Computed values

| Formula | Space group | Case | Method | Remark | CBM effective mass [m₀] | expt. |
|---|---|---|---|---|---|---|
| Pb3SeO6 | Cmcm | - | vdW-DF-C09 | - | 0.61 | - |
| GaScAlN3 | Imm2 | - | LDA | - | 0.48 | - |
| PbCdTe2 | P3m1 | at 2 GPa | mBJ | - | 0.35 | - |
| high quartz (SiO2) | - | +2% biaxial strain in the (10-10) plane, other dimensions held | SCAN | - | 0.52 | SiO2 (amorphous): electron mass = 0.5 m_e (film, tunnelling effective mass, thermally grown thin oxide, Fowler-Nordheim tunnelling) |
| Y3InAlN5 | Cm | - | r²SCAN | - | 0.69 | - |
| Ga3ScAl2N6 | P31m | - | LDA | - | 0.24 | - |
| TiGeO4 | Pnc2 | - | GGA-PBEsol | - | 1.35 | - |
| TiF2Cl2 | Cmmm | -0.5% biaxial strain in the (010) plane | LDA | doubtful | 1.30 | - |